Within r2SCAN, CaYNi₄ in F4̄3m is found to have a formation enthalpy of -0.24 eV per atom. Experiment gives KHS (R-3m) a formation enthalpy of -265.1 kJ/mol (298 K). KHS in I4/m was studied in r²SCAN+rVV10, where its formation enthalpy equals -0.91 eV per atom. Within HSE06+D3, AgBiP₂S₆ in P1̄ is found to have a formation enthalpy of -0.34 eV per atom. Within r²SCAN+rVV10, Na2PbZnO4 in P2/m is found to have a formation enthalpy of -1.54 eV per atom. Within r2SCAN, YbPtSi in Pnma is found to have a formation enthalpy of -1.16 eV per atom. LaPd₂In in Fm3̄m was studied in PBE, where its formation enthalpy equals -0.71 eV per atom. PtPo₂ in P3̄m1 was studied in r²SCAN+rVV10, where its formation enthalpy equals -0.28 eV per atom. Within BEEF-vdW, TiTcGe in P6̄2m is found to have a formation enthalpy of -0.58 eV per atom. SrMo₂N₃ in Cmmm was studied in r²SCAN+rVV10, where its formation enthalpy equals -0.55 eV per atom. Within HSE06+D3, BiHg₄S₂Cl₅ in P2₁ is found to have a formation enthalpy of -0.70 eV per atom. KSc₂F₇ in Cmmm was studied in PBEsol, where its formation enthalpy equals -3.78 eV per atom. PaIrSi₃ in I4mm was studied in r2SCAN, where its formation enthalpy equals -0.71 eV per atom. Within r²SCAN+rVV10, CuAlTe2 in I-42d is found to have a formation enthalpy of -0.40 eV per atom. Within r2SCAN, Mo2CuAl5 in P-4m2 is found to have a formation enthalpy of -0.36 eV per atom. Ba₂Sc₂Cu₁₃ in R3m was studied in r2SCAN, where its formation enthalpy equals -0.09 eV per atom. Within r2SCAN, Li₂LaIrH₈ in P3̄ is found to have a formation enthalpy of -0.58 eV per atom.